Crystal  System  Theory  Remark  Relative electronic energy of the singlet (triplet = 0) [eV]
gaseous Rh(NMe2)  name: (dimethylamido)rhodium  B2GP-PLYP-D3(BJ)//ωB97X-D3(BJ)  the singlet is spin-contaminated, so the true gap is probably about twice this  0.16
gaseous WFCl4⁻  triplet, anion of: tetrachlorofluorotungsten  B2GP-PLYP-D3(BJ)//ωB97X-D3(BJ)  the singlet is spin-contaminated, so the true gap is probably about twice this  0.31
gaseous NbO(OH)  name: hydroxooxoniobium  PBE0-D3(BJ)//ωB97X-D3(BJ)  the singlet is spin-contaminated, so the true gap is probably about twice this  0.24
gaseous NiBr(NH2)  name: amidobromonickel  ωB97M-V//ωB97X-D3(BJ)  the singlet is spin-contaminated, so the true gap is probably about twice this  0.52
gaseous TiF2Cl⁻  triplet, anion of: chlorodifluorotitanium  ωB97M-V//ωB97X-D3(BJ)  the singlet is spin-contaminated, so the true gap may differ much; a ground state's spin is unsure  0.11
gaseous VO(OMe)2⁻  triplet, anion of: dimethoxooxovanadium  PBE0-D3(BJ)//ωB97X-D3(BJ)  the singlet is spin-contaminated, so the true gap may differ much  0.24
gaseous MoH2Cl3⁻  triplet, anion of: trichlorodihydridomolybdenum  PBE0-D3(BJ)//ωB97X-D3(BJ)  the singlet is spin-contaminated, so the true gap may differ much  0.31
gaseous Rh(N2)⁺  triplet, cation of: (dinitrogen)rhodium  PBE0-D3(BJ)//ωB97X-D3(BJ)  the singlet is spin-contaminated, so the true gap is probably about twice this  0.38
gaseous OsOCl⁺  triplet, cation of: chlorooxoosmium  PBE0-D3(BJ)//ωB97X-D3(BJ)  the singlet is spin-contaminated, so the true gap may differ much; a ground state's spin is unsure  0.10
gaseous Ge(SH)⁻  triplet, anion of: (sulfanyl)germanium  ωB97M-V//ωB97X-D3(BJ)  the singlet is spin-contaminated, so the true gap is probably about twice this  0.17
gaseous Zr(NH2)⁺  triplet, cation of: amidozirconium  B2GP-PLYP-D3(BJ)//ωB97X-D3(BJ)  the singlet is spin-contaminated, so the true gap is probably about twice this  0.22
gaseous Te(OH)⁺  triplet, cation of: hydroxotellurium  ωB97M-V//ωB97X-D3(BJ)  the singlet is spin-contaminated, so the true gap is probably about twice this  0.27